Calculated properties

tetragonal Ag2MgSiSe4 (I-42m, No. 121)
functional: r²SCAN+rVV10
magnetic moment per atom: 0.00 μB per atom

ZnPo (F-43m)
functional: r2SCAN
r2SCAN high-frequency relative permittivity: 12.44